Ba3CaHf2Se8 in P-3m1, No. 164
functional: SevenNet-l3i5 (machine-learned potential)
volume: 33.9 Å³ per atom

SbNSe in P2_1/c, No. 14
functional: rev-vdW-DF2
volume: 31.0 Å³ per atom